compound, space group, case, theory, E_vac − E_CBM [eV]
Ca2SiO4, P21/c, "(011) surface, ending in CaO over Ca, from the bulk band edges", HSE, -0.14
H1 N2 P1(010) surface, P2_12_12_1, "N-terminated, with H beneath, from the bulk band edges", r²SCAN, 2.06
In1 O14 P4 Sb1(001) surface, Pna2_1, "O-terminated, with O and O beneath, from the bulk band edges", HSE, 5.92
Cu2 Na2 O11 Si4(01-1) surface, P-1, "Cu-terminated, with NaO beneath, from the bulk band edges", r²SCAN, 3.97
Al4 Cu1 Ga1 Se8(101) surface, P-42m, "terminated by 2 Se, with 2 Al beneath, from the bulk band edges", r²SCAN, 4.22
C17H9Cl2NO3Pb, P-1, "(10-1) surface, ending in HCl (out of C2OH2Cl) over H (out of CH2), CH (out of CH2), C2OH (out of C2OH2Cl) and C, from the bulk band edges", r2SCAN+rVV10, 4.54
barium monoferrite (BaFe2S4), -, "(100) face, S-terminated, with S and BaFe2 beneath, from the bulk band edges", HSE, 4.23
C6H18MnN4Se3Sn(001) surface, P-1, "H-terminated, with 2 H beneath, from the bulk band edges", r2SCAN+rVV10, 2.24